Computed values

Crystal & Symmetry & Case & Method & Result & measured \\
\hline
monoclinic ordered Ga0.5Al0.5N & Cm & - & PBE0@PBE & calculated maximum gap around the Fermi energy 4.949 eV; calculated occupied-unoccupied gap 4.949 eV & - \\
rhombohedral PbSiGe2(11-20) surface & R3m & 4.2 Å slab & DFT-PBEsol & calculated E_g (direct) 0.574 eV & - \\
AlGaS2Te & Imm2 & I substituting for Te (next to 2 Ga), 1 in 6 & MACE-MPA-0 (machine-learned potential) & energy of substitution 0.45 eV & - \\
tetragonal RhTaO4 & I41md & - & DFT-PBEsol & formation energy from the elements -2.04 eV atom⁻¹ & - \\
orthorhombic palladium monosilicide(100) surface & - & 8.3 Å slab & DFT-PBE & DOS at the Fermi level 0.359 states/eV per atom & - \\
tetragonal ordered Sc0.5In0.5N & P4/mmm & C on the N site (C_N) (next to 2 In and 4 Sc), substitution level 1/16 & DFT-PBE & energy of substitution 3.21 eV & - \\
monoclinic TiTaSi4 & C2 & W on the Ti site (W_Ti), substitution level 1/5 & DFT-r2SCAN & energy of substitution 2.14 eV & - \\
monoclinic Hf2ZrTaSe8 & C2/m & - & rev-vdW-DF2 & average DOS within approximately ±0.4 eV of the Fermi level 0.274 states/eV per atom & - \\
monoclinic SeS5 & C2 & - & PBE+D3(BJ) & volume 23.9 Å3/atom & - \\
rock-salt ZrC & Fm-3m & - & DFT-PBE & unit-cell parameter a 4.710 angstrom; mass per unit volume 6.562 g cm⁻³; ⟨d_NN⟩ 2.355 angstrom; mean interatomic distance between zirconium and its 6 nearest neighbouring atoms 2.355 angstrom & a = 4.698 Å (face-centred cubic), density 6730 kg/m³ \\
orthorhombic ordered W0.5Mo0.5N & Pmm2 & neutral vacant W site (Va_W), 32-atom supercell, referenced to the pure elements & DFT (LDA) & energy of formation -1.61 eV & - \\
α-tin & - & neutral interstitial Li atom (Li_i), 32-atom host supercell & DFT-PBE & average DOS within approximately ±0.4 eV of the Fermi level 0.137 states/eV per atom & - \\